First-principles data

ScMg3Si4 [Pmm2]
functional: r²SCAN
shear modulus G: 40 GPa
Young's modulus of elasticity: 102 GPa

Li2IrSi3 [P63/mmc]
functional: r²SCAN
shear modulus G: 77 GPa
Young's modulus of elasticity: 192 GPa

Co3RuGa4 [Im-3m]
functional: PBEsol
shear modulus G: 102 GPa
Young's modulus of elasticity: 264 GPa

MgCd2P2 [P-3m1]
functional: r2SCAN+rVV10
shear modulus G: 26 GPa
Young's modulus of elasticity: 69 GPa

TaVO5 [P4/n]
functional: r2SCAN+U+rVV10
shear modulus G: 59 GPa
Young's modulus of elasticity: 134 GPa

LiBePS4 [I-4]
functional: r²SCAN
shear modulus G: 23 GPa
Young's modulus of elasticity: 58 GPa

NiAs-type PtBi
functional: r2SCAN+rVV10
shear modulus G: 33 GPa
Young's modulus of elasticity: 92 GPa

Al6Sb4Te3 [Imm2]
functional: r2SCAN+rVV10
shear modulus G: 24 GPa
Young's modulus of elasticity: 61 GPa

CdIn3AsSe4 [P1]
functional: r2SCAN+rVV10
shear modulus G: 17 GPa
Young's modulus of elasticity: 44 GPa

Ta3Nb [Pm-3n]
functional: r²SCAN
shear modulus G: 46 GPa
Young's modulus of elasticity: 127 GPa

Tm5S7 [C2/m]
functional: r2SCAN+rVV10
shear modulus G: 42 GPa
Young's modulus of elasticity: 103 GPa

RbTaS2 [P63/mmc]
functional: r2SCAN+rVV10
shear modulus G: 52 GPa
Young's modulus of elasticity: 129 GPa

EuZnGaSi5As2 [P-3m1]
functional: r²SCAN
shear modulus G: 53 GPa
Young's modulus of elasticity: 129 GPa

Ti6ON [P-31c]
functional: r²SCAN
shear modulus G: 102 GPa
Young's modulus of elasticity: 255 GPa

PbPtSe3 [Cmcm]
functional: r2SCAN+rVV10
shear modulus G: 25 GPa
Young's modulus of elasticity: 66 GPa

CsAlTe2 [C2/c]
functional: r2SCAN+rVV10
shear modulus G: 9 GPa
Young's modulus of elasticity: 24 GPa

MgO [P63/mmc]
functional: r²SCAN
shear modulus G: 131 GPa
Young's modulus of elasticity: 311 GPa
lab value: MgO (Fm-3m): shear modulus 130 GPa, Young's modulus 332 GPa (298 K, Irtran 5)

ordered In0.5Ga0.5N [I-42d]
functional: r2SCAN+rVV10
shear modulus G: 78 GPa
Young's modulus of elasticity: 203 GPa

Pb7Bi4Te13 [P-1]
functional: r2SCAN+rVV10
shear modulus G: 21 GPa
Young's modulus of elasticity: 52 GPa

ordered CdSe1.5S0.5 [Pc]
functional: r2SCAN+rVV10
shear modulus G: 23 GPa
Young's modulus of elasticity: 62 GPa

BAsSe3 [C2/m]
functional: r2SCAN+rVV10
shear modulus G: 18 GPa
Young's modulus of elasticity: 44 GPa

AuZn2 [P-62m]
functional: r²SCAN
shear modulus G: 27 GPa
Young's modulus of elasticity: 75 GPa

V9ON8 [P-6m2]
functional: r²SCAN
shear modulus G: 280 GPa
Young's modulus of elasticity: 663 GPa

YScSnSe4 [R3m]
functional: r2SCAN+rVV10
shear modulus G: 19 GPa
Young's modulus of elasticity: 48 GPa